- the aqueous oxidation of the Ge-H bond of Ge(SiH3)(OH)2-H (a cluster model of SiGe) by H2O2, 3 further explicit waters, etchant at 1 mol/L, one-step oxidation: LC-ωPBE-D3(BJ)/SMD//B3LYP-D4 (remark: this method missed its lab check) Gibbs energy of the reactant complex relative to the separated reactants (25 °C) 22.1 kJ/mol, Gibbs energy of the transition state relative to the separated reactants (Ge-O forms, H-O forms, Ge-H breaks, O-O breaks and 4 H transfers, 25 °C) 188.4 kJ/mol, Gibbs energy of the product complex relative to the separated reactants (25 °C) -362.6 kJ/mol
- Ge-substituted 4H-SiC (P63mc, 6.25% of Si atoms replaced, dopant density 3.0×10²¹ cm⁻³), charge-neutral periodic doping, hexagonal site bonded to 4 carbon atoms, cell fixed to the undoped r2SCAN lattice, dopant site symmetry 3m, no spin-orbit interaction: HSE06 on r2SCAN geometries (remark: this method missed its lab check; another form is close in energy, and other methods may prefer it; other states lie between the host-like edges) theoretical change in the band gap on doping (between the host-like band edges) 0.035 eV
- zinc-blende BP (F-43m), vacancy on B's site, charge -3, no free-carrier scattering, 1e20 defects/cm³: PBEsol (partly with r2SCAN force constants) + T-matrix and Boltzmann transport (remark: the same calculation in r2SCAN missed its lab check on dopants that give free carriers; from a small supercell, whose images affect the defect strongly; a lower structure may have been missed; this charge state may not be the stable one) mean phonon-defect scattering rate (1.5 THz) 0.20 ns⁻¹, mean phonon-defect scattering rate (2 THz) 0.65 ns⁻¹, mean phonon-defect scattering rate (3 THz) 3.7 ns⁻¹, mean phonon-defect scattering rate (4 THz) 15 ns⁻¹, mean phonon-defect scattering rate (6 THz) 240 ns⁻¹, mean phonon-defect scattering rate (8 THz) 170 ns⁻¹
- low quartz (SiO₂), pair made of zirconium incorporated on the silicon sublattice and the hydrogen interstitial, charge 0, spin 1/2, about C1 symmetry, nucleus: H with 1 O at 0.98 Å, part of the defect, 2.86 Å from the atom with the most spin: PBEsol on HSE06 geometries (remark: this charge is never the stable one) isotropic ¹H hyperfine coupling a 61.1 MHz, axial ¹H hyperfine coupling b (A∥ = a + 2b) 2.01 MHz, net spin on the atom (in its Voronoi cell) 0.027 electrons
- cleavage of the CH₃OCF₂–H bond in gas-phase CHF₂OCH₃, parent molecule: difluoromethyl methyl ether: PBE0-D3(BJ)//ωB97X-D3(BJ) (remark: not checked against measurements) bond dissociation energy at 0 K 4.20 eV
- Mg-doped monoclinic Hf₀.₅Zr₀.₅O₂ (P21/c) with Mg on 6.25% of cation sites and charge-compensating vacancies on 3.12% of O sites, polar-phase (001) in-plane lattice, ε∥ = 0%, this phase in its lowest-energy epitaxial orientation, single quasirandom Hf₁₅Zr₁₅Mg₂O₆₂ supercell: PBEsol (remark: not checked against measurements) mean static permittivity (at fixed strain) 18.5, static permittivity normal to the film (at fixed strain, with its long axis along the film's normal and its twofold axis in the film's plane) 16.0, mean optical permittivity 4.98, lowest principal static permittivity (at fixed strain) 15.8, middle principal static permittivity (at fixed strain) 19.8, highest principal static permittivity (at fixed strain) 19.8
- an adlayer of atomic Cl on Pt(111), 1.29 nm² cell: r2SCAN+rVV10//rev-vdW-DF2 (remark: the surface itself rearranges; lies above a mixture of thinner and denser layers in rev-vdW-DF2) mean formation energy per adsorbate (12.4 per nm², against Cl2(g)) -0.87 eV
- gas-phase dissociative ionization e⁻ + AsMe2(NHMe) → AsMe(NHMe) + CH3⁺ + 2 e⁻: PBE0-D3(BJ)//ωB97X-D3(BJ) (remark: not checked against measurements) thermochemical threshold energy at 0 K 12.52 eV
- non-crystalline sp² BN, one He atom, lowest-energy solute site in one amorphous cell, centred 2.76 Å from the nearest atom of the solute-free host, minimum solute–host separation r(He–B) = 2.76 Å: PBE0-D3(BJ) on r2SCAN+rVV10 geometries (remark: not checked against measurements; the glass is a bond-switching model) solution energy (from the free gas, negative if bound) -0.02 eV
- pristine copper (111) substrate, surface Cu atom (bonded to 9 Cu, and to Si of the adsorbate; level with the adsorbate-free surface's top heavy atom; Cu-Cu 2.47 to 2.57 Å, Cu-adsorbate Si 2.27 Å) beside reacted SiHCl3 (split into Cl2HSi (on Cu) and Cl (on Cu)), 1.14 nm⁻² coverage: PBEsol ΔSCF on r2SCAN+rVV10 geometries (remark: its lab check passed, but had no case like this; other products may be lower) core-level Cu 2p3/2 binding energy (from the Fermi level, calibrated to one measured line) 933.11 eV, core-level Cu 2p3/2 binding-energy shift (relative to the substrate's own line) 0.30 eV
- amorphous form of InGaZnO₄, Zn atom (neighbours O at 1.90, 1.91, 1.99 and 2.03 Å; nearest metal Zn at 2.86 Å; 4.37 Å from the defect) at an O vacancy holding two H (charge +1; as two H on metals; the missing O was bonded to 3 In and 1 Zn; nearest metals Zn at 1.7 Å, In at 2.3 Å, In at 2.3 Å, In at 2.5 Å and Zn at 3.0 Å): LAK on r2SCAN geometries (remark: a learned potential made the glass; the structure isn't a minimum in HSE06; this form is never the stable one in HSE06) net s spin on the atom (in its PAW sphere) 0.001 electrons, net p spin on the atom (in its PAW sphere) 0.003 electrons, net d spin on the atom (in its PAW sphere) 0.004 electrons
- bare RuAl (110) substrate, surface Ru atom (bonded to 6 Al and 4 Ru, and to Cl and Nb of the adsorbate; 0.2 Å above the adsorbate-free surface's top heavy atom) beside reacted NbCl5 (split into Cl3Nb (on Al and Ru) and 2 × Cl (on Al and Ru)), 1.00 nm⁻² coverage: r2SCAN ΔSCF on r2SCAN+rVV10 geometries (remark: its lab check passed, but had no case like this; other products may be lower) core-level Ru 3d5/2 binding-energy shift (relative to the substrate's own line) 0.34 eV, initial-state part of the Ru 3d5/2 shift (relative to the substrate's own line) 0.34 eV, final-state (screening) part of the Ru 3d5/2 shift (relative to the substrate's own line) 0.00 eV